DFT results

Crystal, Space group, Theory, Calculated minimum direct band gap [eV]
C7H6N4Se, P-1, r²SCAN+rVV10, 1.961